{"formula": "ZrCp(NMe2)3 adsorbed on bare β-Si3N4(0001)", "case": "coverage 0.67 per nm², intact", "xc": "RPBE-D3//r2SCAN+rVV10", "remark": "not checked against measurements; partly dissociated, with a bond stretched by over 18%; the surface is metastable, as it has a lower form", "energy of adsorption, negative when adsorption is favorable [eV]": -6.73}
{"formula": "cadmium telluride (CdTe)", "sg": "F4̄3m, #216", "case": "in tension along [210], other stresses relaxed", "xc": "DFT (r2SCAN)", "dilatation at 1% applied strain in tension [%]": 0.2, "dilatation at 2.5% applied strain in tension [%]": 0.6, "dilatation at 5% applied strain in tension [%]": 1.2, "dilatation at 7.5% applied strain in tension [%]": 1.8, "dilatation at 10% applied strain in tension [%]": 2.2, "dilatation at 12.5% applied strain in tension [%]": 2.6}
{"formula": "hydroxylated hexagonal La₂O₃(0001) surface with 10.0 OH/nm²", "case": "band of the bend of OH bonded to three La (the 3rd highest in wavenumber of 3 such; 2 modes per cell) at the reacting site after the step O-HfCl3* + H2O → O-HfCl2(OH)* + HCl (earlier: HfCl4 binds at O-H and loses Cl as HCl), 1.2 nm² cell", "xc": "rev-vdW-DF2", "remark": "not checked against measurements; one of several forms of this termination; the product may have lower forms; less sure, as it couples to atoms that were held", "absolute IR intensity A per cell (E-field perpendicular to the surface) [km/mol]": 6.6}
{"formula": "trivalent silicon defect bonded to three oxygen atoms near the interface of SiO₂ on the polar faces of 4H-SiC", "case": "4.6 Å into the amorphous SiO2 from interface 1, the Si face, (0001), of 4H-SiC against SiO2, total charge 0, reaction: Si-H + H2S → Si-SH + H2", "xc": "HSE06 + transition-state theory with a kT/h prefactor", "remark": "one path at one site in one model; an end point may not be fully relaxed; the path dips below its end; the products have a lower arrangement; not checked against measurements", "log10 of the ZPE-corrected reverse rate constant in s⁻¹ at 125 °C": -15.6, "log10 of the ZPE-corrected reverse rate constant in s⁻¹ at 400 °C": -3.7}
{"formula": "elementary step Si₂H₆* → 2 SiH₃* on a NiSi(111) slab exposing both Ni and Si and precovered with 2.6 PF₃/nm²", "case": "1.16 nm² cell", "xc": "optB88-vdW//rev-vdW-DF2", "remark": "the same calculation in rev-vdW-DF2 missed its lab check on clean surfaces' barriers; the surface itself rearranges; the layer rearranges into a higher form than its reference, and a lower one may exist; any barrier to entering the layer is left out", "transition-state energy relative to the gas-phase reactant [eV]": 0.35}
{"formula": "a-In–Ga–Zn–O with cation ratio In:Ga:Zn = 1:1:2", "case": "In atom (neighbours O at 2.12, 2.12, 2.31 and 2.32 Å; nearest metal Zn at 3.01 Å; 1.96 Å from the defect) with the most spin in its sphere at an O vacancy holding one H (charge 0; as H on metal; the missing O was bonded to 2 In and 2 Zn; nearest metals In at 2.0 Å, Zn at 2.1 Å, In at 2.2 Å, Zn at 2.2 Å and Zn at 3.5 Å)", "xc": "HSE06 on r2SCAN geometries", "remark": "a learned potential made the glass; this form is never the stable one in HSE06", "s contribution to the local spin moment in the PAW sphere [electrons]": 0.211, "np↑ − np↓ within the atomic PAW sphere [electrons]": 0.095, "d-orbital spin population in the atom's PAW sphere [electrons]": 0.001}
{"formula": "amorphous In-Ga-Zn oxide (In:Ga:Zn = 1:2:1)", "case": "Zn atom (neighbours O at 1.91, 1.94, 2.05 and 2.32 Å; nearest metal Ga at 3.00 Å; 2.55 Å from the defect) at an O vacancy (charge +2; the missing O was bonded to 1 In, 1 Ga and 1 Zn; nearest metals Zn at 2.5 Å, In at 2.8 Å, Ga at 2.9 Å, Ga at 3.2 Å and Zn at 3.3 Å)", "xc": "LAK on r2SCAN geometries", "remark": "such values missed their lab check; a learned potential made the glass", "⁶⁷Zn C_Q [MHz]": 37.2, "asymmetry parameter η of the electric field gradient tensor": 0.76}
{"formula": "4H-silicon carbide", "case": "vanadium-on-Si substitution, 4H polytype, charge 0, spin 1/2, on the quasi-cubic site of Si, about Cs symmetry, nucleus: Si with 4 C at 1.87 to 1.89 Å, 3.09 Å from the atom with the most spin, mean of 2 alike, the lower in isotropic coupling's size of 2 such", "xc": "hybrid DFT (HSE06)", "Voronoi spin population of the atom [electrons]": 0.000, "d-orbital spin population in the atom's PAW sphere [electrons]": -0.001}
{"formula": "pristine β-Ga₂O₃(010)", "case": "surface O atom (bonded to 2 Ga, and to B of the adsorbate; 0.9 Å above the adsorbate-free surface's top heavy atom) beside reacted B2H6 (split into B2H5 (on O) and H (on Ga)), coverage 0.73 per nm²", "xc": "r2SCAN+rVV10", "remark": "the surface is metastable, as it has a lower form; other products may be lower", "smallest bonded O–Ga distance [Å]": 1.94, "max. O-Ga bond distance [Å]": 2.01, "distance from surface O to the bonded B atom of the adsorbate [Å]": 1.39}
{"formula": "Si_Mo defect in a free-standing MoSi₂N₄ monolayer", "xc": "rev-vdW-DF2", "remark": "such values missed their lab check", "trap level Et − Ev (1+/0) [eV]": -0.25, "trap level Et − Ev (0/1-) [eV]": 0.70, "trap depth Ec − Et (0/1-) [eV]": 1.07}
{"formula": "reaction Rh(C2H4)2(acac)(g) + 3/14 CH3OH(g) → Rh(s) + 5/7 Hacac(g) + 17/7 C2H4(g) + 3/14 HCHO(g) + 4/7 CO(g)", "case": "Hacac: acetylacetone (enol), acac: acetylacetonate", "xc": "RPBE//rev-vdW-DF2", "remark": "this method missed its lab check, putting depositions too far uphill", "reaction energy (electronic) [eV]": 0.77, "ΔG_rxn (200 °C, each gas at 1 bar) [eV]": -1.51, "ΔG_rxn (300 °C, each gas at 1 bar) [eV]": -1.94, "ΔG_rxn (400 °C, each gas at 1 bar) [eV]": -2.36}
{"formula": "magnesium oxide (MgO)", "case": "defect pair of a B-on-Mg substitution and a Ga-on-Mg substitution, charge 0, Cs symmetry, local vibrational mode: the highest of 3, an asymmetric O-B-O stretch", "xc": "DFT (r2SCAN)", "remark": "its lab check passed, but had no case like this", "harmonic wavenumber ν̃ [cm^-1]": 1249, "ω_harm (defect B: ¹¹B → ¹⁰B) [cm^-1]": 1290}
{"formula": "reaction IrCp(CO)2* → Ir(CO)2* + (Cp)* on Ir(111)", "xc": "rev-vdW-DF2", "remark": "this method missed its lab check; an adsorbate's ring lies on the surface, and has nearly left its metal", "energy barrier for the surface reaction from the adsorbed initial state [eV]": 0.41}
{"formula": "fluorinated monoclinic ZrO₂(001) with 7.5 bridging F per nm²", "case": "recoil ejection of ZrF2 from the surface, kick along the outward normal to the group ZrF2 as a whole with ligands that it shared with its neighbours, which has 4 Zr-O and 2 F-Zr bonds to the surface and whose Zr lies 1.14 Å below the highest atom, 1.07 nm² cell at 0 K", "xc": "DFT (r2SCAN)", "pre-recoil average Bader net charge of the zirconium atoms bonded to it [e]": 2.69}
{"formula": "reaction RuO(cymene)* → Ru(cymene)* + O* on Ru(10-15) precovered with 8.9 O per nm²", "case": "1.69 nm² cell, cymene: p-cymene", "xc": "r2SCAN+rVV10//rev-vdW-DF2", "remark": "the same calculation in rev-vdW-DF2 missed its lab check on clean surfaces' barriers; the layer rearranges into a lower form than its reference; the layer has a lower arrangement that the search missed; the search may have missed a lower arrangement of the layer", "reverse activation barrier from the separately adsorbed products [eV]": 1.32}
{"formula": "a-SiO₂ surface at a coverage of 4.1 F nm⁻²", "case": "etch step (*O)2SiF2 + CHF3(g) → (*O)SiF3 + *OCHF2 (CHF3 breaking the Si-O back bond; once the site has reacted with 1 HF), at the Si that starts bonded to F at 1.56, F at 1.57, O at 1.60 and O at 1.60 Å, whose 1.60 Å bond breaks, 1.45 nm² cell", "xc": "RPBE//r2SCAN+rVV10", "remark": "not checked against measurements; one patch of a glass that a learned potential made; one site of one small amorphous model; the surface is metastable, as it has a lower form", "E_ads of the reactant (negative if bound) [eV]": 0.23, "relative energy of the product (separated reactants = 0) [eV]": 0.24, "ΔE_rxn (separated reactants → product, best site found) [eV]": 0.31}